## PbZrO3 [Pbam], Se on O's site, on the 4f site with 2 Zr neighbours at a mean 2.05 Å
hybrid DFT (HSE06) results
remark: an unsure finite-size correction; a lower state may be missing; the host's gap is unsure
E(+6/0) - E_VBM: 1.17 eV
E_CBM - E(+6/0): 2.76 eV

## a-In–Ga–Zn–O with cation ratio In:Ga:Zn = 2:1:3, O atom (bonded to 1 In and 2 Zn; 3.39 Å from the defect) at interstitial H (charge +1; as a hydroxyl; nearest metals Ga at 2.2 Å, Zn at 2.4 Å, Zn at 2.6 Å, Ga at 2.9 Å and In at 2.9 Å)
HSE06 on r2SCAN geometries results
remark: such values missed their lab check; a learned potential made the glass
nuclear quadrupole coupling constant C_Q of ¹⁷O: 5.65 MHz

## a-In–Ga–Zn–O with cation ratio In:Ga:Zn = 3:2:1, O atom (bonded to 3 Ga; to 1 In and 2 Ga without the defect; 1.60 Å from the defect) at interstitial H (charge -1; as a hydroxyl; nearest metals Ga at 2.4 Å, In at 2.7 Å, Ga at 2.8 Å, Ga at 3.0 Å and Ga at 3.0 Å)
DFT (r2SCAN) results
remark: such values missed their lab check; a learned potential made the glass; metals trap two of the electrons, and in HSE06 such forms are almost never as stable as charge +1
nuclear quadrupole coupling constant C_Q of ¹⁷O: -3.17 MHz
EFG asymmetry parameter η: 0.31

## TiSi₂O₆ in non-crystalline form, one N2 molecule, at one cell's bottleneck, in a ring of 3 Ti, 4 Si and 7 O atoms, centred 2.21 Å from the nearest atom of the undisturbed glass, closest contact N to O 2.49 Å, at the transition state
r2SCAN+rVV10 results
remark: a learned potential made the glass
net Bader charge on the molecule: -0.02 e
length of the intramolecular bond (r_intra): 1.112 Å
max. glass-atom displacement: 0.35 Å
deformation energy of the glass: 0.48 eV

## amorphous In-Ga oxide (In:Ga = 3:1), O atom (bonded to 2 In and 1 Ga; 3.67 Å from the defect) at an O vacancy holding one H (charge -1; as H on metal; the missing O was bonded to 3 In and 1 Ga; nearest metals In at 1.9 Å, In at 2.0 Å, Ga at 2.1 Å, In at 2.7 Å and Ga at 3.7 Å)
HSE06 on r2SCAN geometries results
remark: such values missed their lab check; a learned potential made the glass; it may ionize in a larger cell; metals trap two of the electrons, and in HSE06 such forms are almost never as stable as charge +1
nuclear quadrupole coupling constant C_Q of ¹⁷O: 3.64 MHz

## intact Si-O bond near the HfO₂/SiO₂/Si(110) interface, 1.0 Å into the amorphous SiO2 from interface 1, the upper (110) face of Si against SiO2, total charge 0, reaction: among the atoms of Si-O + H2O, a step that breaks O-H and forms O-H, O-Hf and Si-O
RPBE results
remark: one path at one site in one model; may include a change elsewhere in the stack; not checked against measurements
initial-state energy on the reaction path, measured from the bare neutral site and isolated H₂O: 0.94 eV
relative energy of the final state (zero: separated neutral site and H₂O gas molecule): 1.33 eV

## one Sr atom on suspended single-layer 1H-MoS₂ with two adjacent S2 double vacancies, each an empty column, where it lands
r2SCAN+rVV10 results
q_Bader(Sr): 1.54 e
m_Hirshfeld(Sr): 0.00 μ_B
net magnetic moment (spin): 0.0 μ_B
closest Sr–S distance: 3.10 Å
closest Sr–Mo distance: 3.25 Å

## ZB InP, Sn–H defect pair (Sn_In–Hᵢ), charge 0, C3v symmetry, local vibrational mode: the highest of 4, mainly a stretch of P-H
DFT (r2SCAN) results
harmonic frequency shift on replacing the defect's hydrogen with deuterium: -627.9 cm-1
harmonic H/D frequency ratio with the defect's H replaced by D: 1.395

## GeH(OH)₂-GeH₃ + ClO⁻ reaction (aqueous Ge-Ge oxidation, cluster model of Ge), 3 further explicit waters, etchant at 1 mol/L, multistep oxidation
ωB97M-V/SMD//B3LYP-D4 results
remark: this method missed its lab check; only the oxidant's O transfer was searched, and its Cl transfer may be much faster; ωB97M-V's barriers for Ge and SiGe are far above those from measured etch rates
ΔG‡ at 25 °C (maximum rise in G from the reactants or any prior minimum): 87.5 kJ/mol
common logarithm of the transition-state theory (TST) rate per bond per second in 1 molar etchant at 25 °C: -2.5
decimal logarithm of the second-order Eyring rate coefficient per bond in dm³ mol⁻¹ s⁻¹ at 25 °C and infinite dilution: -2.5

## gaseous RhI2, name: rhodium diiodide
G0W0@ωB97X-D3(BJ)//ωB97X-D3(BJ) results
remark: not checked against measurements; a ground state's spin is unsure
EB of occupied level 13 (numbered from the HOMO, degenerate levels grouped): 20.9 eV
EB of occupied level 14 (numbered from the HOMO, degenerate levels grouped): 21.4 eV

## 4H-SiC, Si-site Ag, 4H polytype, hexagonal (h) Si site, charge -1, 2 unpaired electrons, no free-carrier scattering, averaged over directions
HSE06 (partly with r2SCAN force constants) + T-matrix and Boltzmann transport results
remark: the same calculation in r2SCAN missed its lab check on dopants that give free carriers; the defect's scattering is probably a little low; leaves out scattering by the defect's spin or reorientation; may not be converged in the phonon mesh; rough, as its electronic state depends on the k-points; the force constants are rough
critical defect concentration for a 10% drop in κL at 300 K: 9.3e+17 cm⁻³
critical defect concentration for a 50% drop in κL at 300 K: 1.9e+19 cm⁻³

## one Si atom on free-standing monolayer h-BN with a four-atom hole (one N and its three neighbours), where it lands
r2SCAN+rVV10 results
remark: bonds of the sheet break open
vertical distance from the central plane of the sheet: 0.00 Å
q_Bader(Si): 1.85 e
magnetic moment in the PAW sphere of Si: 0.00 μ_B
shortest distance between the guest Si and the N atoms of the sheet: 1.71 Å
maximum displacement of the membrane atoms: 0.56 Å
net spin moment: 0.00 μ_B

## tetragonal rutile SnO₂, O-site N, charge -1
PBEsol (partly with r2SCAN force constants) + T-matrix results
remark: not checked against measurements; the defect's scattering is probably a little low; a charged defect's resonance can depend on the cell's size
ν_res, lowest resonant scattering frequency of phonons, sharp or broad, from phase shifts: 5.9 THz

## amorphous In-Ga-O with In:Ga = 2:1, O atom (bonded to 3 In and 1 Ga; 3.85 Å from the defect) at interstitial H (charge -1; as a hydroxyl; nearest metals In at 2.5 Å, Ga at 2.7 Å, In at 2.8 Å, In at 2.8 Å and Ga at 2.9 Å)
DFT (r2SCAN) results
remark: not checked against measurements; a learned potential made the glass; it may ionize in a larger cell; metals trap two of the electrons, and in HSE06 such forms are almost never as stable as charge +1; includes a lasting rearrangement of the glass; without the cell's charged background, about 0.2 eV higher per unit of positive charge; with the core hole its sign may differ
initial-state O 1s binding energy relative to the average for oxygen in the defect-free film: 0.22 eV
O 1s BE shift (initial state only, same atom, defective minus pristine): 0.08 eV

## Mg₃CdTe₄ [P-43m], Mg-site Pt, an ordered alloy
r2SCAN+rVV10 with HSE06 band edges results
zero-phonon line for hole capture in charge state -1: 1.67 eV
structural relaxation energy after a defect of charge -1 captures a hole: 0.28 eV
average vibrational quantum for hole capture by a center of charge -1: 17 meV
Huang–Rhys factor S (lower bound, hole capture, q = -1): 16.4
crossing-point barrier for nonradiative multiphonon hole capture by the center in charge state -1: 1.72 eV
emission FWHM at 300 K for hole capture in charge state -1: 0.29 eV

## bare Mo(110), band of the Mo-C stretch of C bonded to three Mo, O and W (the lower in wavenumber of 2 such; one mode per cell) at the reacting site after the step W(CO)6 → W(CO)5* + CO*, 1.1 nm² cell
rev-vdW-DF2 results
remark: the product may have lower forms
avg. bond length (stretching bonds): 2.282 Å

## dissociation of N,N'-dimethylacetamidinate from BCl₂(Me-amd) in the gas phase, Me-amd: N,N'-dimethylacetamidinato
CCSD(T)//ωB97X-D3(BJ) results
remark: not checked against measurements
0 K bond dissociation energy: 5.35 eV

## antimonselite (Sb₂Se₃), Se-site N, on the 4c site with 3 Sb neighbours at a mean 2.87 Å
DD-RSH-CAM results
minimum N–Se interatomic distance in charge state +4: 1.73 Å
N dopant offset from the lattice site at q = +4: 1.90 Å
minimum N–Se interatomic distance in charge state +2: 1.82 Å
N dopant offset from the lattice site at q = +2: 0.55 Å
minimum N–Sb interatomic distance in charge state +1: 2.04 Å
N dopant offset from the lattice site at q = +1: 1.03 Å

## Ru(CO)5 adsorbed on Ru(0001)
rev-vdW-DF2 results
remark: this method missed its lab check on binding energies; a ligand is bound by another atom than usual; some starts fell apart, so it may be short-lived
ΔG of adsorption at 200 °C and a pressure of 10 Pa, harmonic adsorbate model: -3.05 eV
ΔG of adsorption at 300 °C and a pressure of 10 Pa, harmonic adsorbate model: -2.73 eV
ΔG of adsorption at 400 °C and a pressure of 10 Pa, harmonic adsorbate model: -2.42 eV

## alpha-Al₂O₃, C–Ge defect pair (C_O–Ge_Al), charge 0, spin 1/2, about C1 symmetry, nucleus: O with 3 Al at 1.87 to 1.99 Å and 1 Ge at 2.03 Å, 2.76 Å from the atom with the most spin
r2SCAN on HSE06 geometries results
remark: in a test radical the isotropic part was over 25% off the all-electron value
¹⁷O A_iso: -8.03 MHz
¹⁷O dipolar hyperfine coupling T (A∥ = a_iso + 2T): -3.85 MHz

## silylated alpha-cristobalite SiO₂ (101) surface, 2.4 O-SiMe3 and 2.4 OH per square nanometer, etch step (*O)Si(CH3)3 + HF(g) + HF(g) → (*O)SiF(CH3)2 + CH4(g) + HF(g) (HF replacing CH3, with a second HF as the proton's relay), 1.63 nm² cell
RPBE//r2SCAN+rVV10 results
remark: not checked against measurements; a better way to the gas may need less
E_des,total (both gaseous products): -0.19 eV

## clean AlN(10-10) slab, reaction N2H4(g) → N2H3* + H* (dissociative adsorption; N2H3 goes to the Al atom and H to the N atom) at two top atoms that face each other across a trough (bare Al and bare N), 1.23 nm² cell
r2SCAN+rVV10 results
length of the new nitrogen–aluminum bond in the reaction product: 1.90 Å
length of the new hydrogen–nitrogen bond in the reaction product: 1.03 Å

## anatase (TiO₂), O-site N, net spin 1 μB at charge +6 and 0 μB at charge +5, in a metastable form at charge +5
HISS results
remark: it has rearranged away from the named sites; one charge is never the lowest (negative U); an unsure charge correction; the host also self-traps holes; such barriers missed their lab check, and real ones can be far lower
classical barrier for hole capture at charge state +5 (configuration-coordinate diagram): 0.03 eV
Marcus-theory energy barrier to hole capture, initial charge +5: 0.02 eV

## hydroxylated β-Ga₂O₃(010) surface with 5.8 terminal and 5.8 bridging OH groups per nm², Sn atom (in C4H13N2OSn; bonded to 2 N and O, and to 3 O of the surface) of the adsorbed product of the step O-Sn(NMe2)3* + H2O → O-Sn(NMe2)2(OH)* + HNMe2 (earlier: Sn(NMe2)4 binds at O-H and loses NMe2 as HNMe2), coverage 0.73 per nm²
r2SCAN on r2SCAN+rVV10 geometries results
remark: the product may have lower forms
ground-state QTAIM charge of Sn: 2.40 e
Bader atomic charge q(Sn) in the core-hole final state, hole charge counted: 2.65 e
extra electrons in the adsorbate's Bader volumes with the core hole relative to the ground state (overestimate of charge transfer): 0.36